Q: What does WC give for K2Au2GeSe4(010) [Fddd] (14.0 Å film)?
A: The calculated lowest direct band-gap energy E_dir is 1.481 eV.